YₓCa₁₋ₓTiO₃ (x = 0.625) [Pnma, no. 62], random substitutional alloy by r²SCAN+U => average first-neighbour Y–O interatomic distance 2.43 Å, average first-neighbour Ca–O interatomic distance 2.50 Å
InₓV₁₋ₓN (x = 0.938) [P6₃mc, no. 186], random substitutional alloy by r2SCAN => average first-neighbour In–N interatomic distance 2.17 Å, average first-neighbour V–N interatomic distance 1.97 Å